Within rev-vdW-DF2, Ag in place of one Ta atom 0.9 Å below the N-terminated ε-TaN(10-11) surface (remark: a host atom moved far off its site) is found to have a perpendicular height of silver measured from the outermost atoms of the clean surface of -0.86 angstrom, an Ag offset from the lattice site of 0.20 angstrom, a distance between Ag and the closest N atom of 2.32 angstrom, a distance between Ag and the closest Ta atom of 2.82 angstrom, a Bader charge of the silver atom of -0.02 e and a largest atomic displacement in the host lattice of 1.24 angstrom.